{"compound": "Na2MnSnSe4", "space_group": "I-4", "method": "DD-PBE0", "net magnetization [μB per atom]": 0.0}
{"compound": "orthorhombic MgSiN2", "method": "AK13", "electron effective mass [m0]": 0.40}